| Compound | Space group | Case | Theory | Computed band gap [eV] | experimental value |
|---|---|---|---|---|---|
| Si4C3Ge | No. 121 | +1.6% strain applied along the [001] axis | HSE06 hybrid DFT | 0.76 | - |
| AgAlSe2 | No. 156 | (0001) biaxial strain, ε = -1% | HSE06 hybrid DFT | 1.83 | unstrained AgAlSe2 (chalcopyrite, I-42d): band gap = 2.55 eV |
| HfCu2Al | No. 194 | - | DFT (PBEsol) | 0.00 | - |
| Sc3Ni2Zn | No. 123 | lattice fixed to that of Sc3Pd2Zn | r2SCAN meta-GGA | 0.00 | - |